DFT results

We ran GGA-PBEsol on the Al2AsBi(110) surface in I-42d, No. 122 (8.5 Å thick film) and found that its calculated bandgap energy is 0.65 eV.
We ran HSE06 hybrid DFT on the (11-20) surface of Ta4Mo3 in R3m (6.8 Å film) and found that its calculated bandgap energy is 0.00 eV.